Formula	Symmetry	Case	Theory	Result
GeSb2SeTe3	R3m, rhombohedral	-1% biaxial strain in the (0001) plane	rVV10	strain perpendicular to the (0001) plane 1.145 %
NiIrSi	F-43m, cubic	-	PBE	average DOS within approximately ±0.2 eV of the Fermi level 0.816 states/eV per atom; mean carrier speed at the Fermi energy 3.624 10⁵ m/s